revTPSS gives CrPC in R-3m (remark: doubtful: it includes the strain energy of another functional's geometry) a ΔE_f of 0.42 eV atom⁻¹. PET-OMat-S (machine-learned potential) gives InPS3 in Immm, no. 71 a ΔE_f of -0.27 eV atom⁻¹. Measurements on NaS (P-62m) find a formation enthalpy of -397 kJ/mol for Na2S2 (298 K). PET-OMat-S (machine-learned potential) predicts that alpha-sodium disulfide has a ΔE_f of -0.84 eV atom⁻¹. r²SCAN gives PtNiCu2 in Pmm2 (remark: doubtful: it includes the strain energy of another functional's geometry) a ΔE_f of -0.06 eV atom⁻¹. PET-OMat-S+D3(BJ) (machine-learned potential) gives iridium diphosphide in P2_1/c, no. 14 a ΔE_f of -0.78 eV atom⁻¹. SevenNet-0+D3(BJ) (machine-learned potential) predicts that SrZrO2I2 in P4mm, no. 99 has a ΔE_f of -2.58 eV atom⁻¹. PBE gives Mn2PBr in Cm a ΔE_f of -0.34 eV atom⁻¹. MACE-MPA-0 (machine-learned potential) gives SnZn2Se3 in Immm a ΔE_f of -0.39 eV atom⁻¹. LDA predicts that ordered SnSe0.5Te0.5 in P4mm, no. 99 has a ΔE_f of 0.15 eV atom⁻¹. PBE+D4 gives an isolated sheet of bismuth trisulfide a ΔE_f of -0.43 eV atom⁻¹. revPBE gives LaYAl2O6 in R32, no. 155 a ΔE_f of -3.27 eV atom⁻¹. LDA predicts that Nb2S5 in I4/mmm has a ΔE_f of -0.56 eV atom⁻¹. PBEsol predicts that Ga6Al2P7As in P3m1 has a ΔE_f of -0.42 eV atom⁻¹. r²SCAN predicts that Ir2PtPdSi4 in Pm, no. 6 (remark: doubtful: it includes the strain energy of another functional's geometry) has a ΔE_f of -0.73 eV atom⁻¹. PBEsol predicts that Cs4P3Cl3 in Cm, no. 8 has a ΔE_f of -1.08 eV atom⁻¹. PBE gives VWO5 in Pmn2_1, no. 31 a ΔE_f of -2.20 eV atom⁻¹. PBE gives Al3BAs4 in P-43m, no. 215 a ΔE_f of -0.24 eV atom⁻¹. LAK gives Sc4Ru2InAl in Pmmm (remark: doubtful: it includes the strain energy of another functional's geometry) a ΔE_f of -0.64 eV atom⁻¹. PBE predicts that HfFeAs in Pnma, no. 62 has a ΔE_f of -0.70 eV atom⁻¹. As measured, Si3N4 (β, P63) has a formation enthalpy of -827.8 kJ/mol. r²SCAN predicts that willemite-II Si3N4 in I-43d has a ΔE_f of -1.18 eV atom⁻¹. Experiment gives NiSe (phase not stated) a formation enthalpy of -14.1 kcal/mol (298 K). r²SCAN predicts that mäkinenite (nickel(II) selenide) (remark: doubtful: it includes the strain energy of another functional's geometry) has a ΔE_f of -0.34 eV atom⁻¹. PBE predicts that NaLaZr2O6 in I-42m has a ΔE_f of -3.19 eV atom⁻¹. PBEsol predicts that ZrMoC2 in P4/mmm, no. 123 has a ΔE_f of -0.40 eV atom⁻¹. PBEsol predicts that Fe2Pt3Co3 in P4mm, no. 99 has a ΔE_f of -0.10 eV atom⁻¹.